First-principles data

At the GW (G₀W₀@r²SCAN) level, a two-dimensional crystal of rhombohedral ScGeBiTe4 (space group R3m) (1L) shows a computed band-gap energy of 1.44 eV.

At the HSE06 level, the (100) surface of PtTe5 (space group Cmmm) (4.1 Å film) shows a computed band-gap energy of 0.00 eV.